Simulation summary

r²SCAN+rVV10 predicts that the reaction NH3(g) → NH2* + H* (dissociative adsorption; NH2 goes to the Ga atom and H to the N atom) at two bonded surface atoms (bare Ga and bare N) on clean In0.25Ga0.75N(10-10) surface (1.39 nm² cell) (remark: one random arrangement of the alloy) has a transition-state interatomic distance of the N–Ga bond made in the reaction of 1.98 angstrom, a transition-state interatomic distance of the H–N bond made in the reaction of 1.39 angstrom, a TS bond length of the N–H bond that is cleaved of 1.27 angstrom and a lower bound on the imaginary frequency of the transition state of 1381 cm⁻¹.